formula, symmetry, case, method, computed band gap Eg [eV], measured
CClN, I4mm, -, optB88-vdW, 5.28, -
In2GaAlP4 (indium gallium aluminum phosphide), R3m, in the In2GaAlAs4 lattice, HSE03, 1.03, "unstrained Al0.25Ga0.25In0.5P (alloy, F-43m): band gap = 2.25 eV (disordered alloy, at direct-indirect crossover composition)"